Formula; Symmetry; Method; Shear modulus G [GPa]; Modulus of elasticity in tension [GPa]
IrSi₂; P3̄m1; r2SCAN; 21; 61
LiMgSiS; R3̄m; r2SCAN; 21; 56
1T-NiTe₂; P3̄m1; r²SCAN+rVV10; 27; 69
AcGe₃; P6₃/mmc; r2SCAN; 32; 83